Simulation summary

formula & theory & remark & Gibbs adsorption energy within the harmonic approximation at 200 °C and 10 Pa [eV] & Gibbs adsorption energy within the harmonic approximation at 300 °C and 10 Pa [eV] & Gibbs adsorption energy within the harmonic approximation at 400 °C and 10 Pa [eV] \\
\hline
Mo(CO)6 adsorbed on Mo(321) & r2SCAN+rVV10//rev-vdW-DF2 & the same calculation in rev-vdW-DF2 missed its lab check on binding energies; some starts fell apart, so it may be short-lived & -4.52 & -4.19 & -3.87 \\